Computed values

We ran r2SCAN+rVV10 with HSE06 band edges on interstitial Cu in InAs (remark: a lower state may be missing; a further charge may be stable; this method missed its lab check) and found that its highest stable charge is 1 e and its lowest stable charge is 0.00 e.

We ran DFT (r2SCAN) on the Σ11 (77-1)/(-5-57)[1-10] asymmetric tilt grain boundary in diamond-cubic Ge (remark: not checked against measurements; a lower structure may exist; may depend on the cell's size) and found that its work of separation to the crystal's plain, relaxed faces is 1.84 J/m².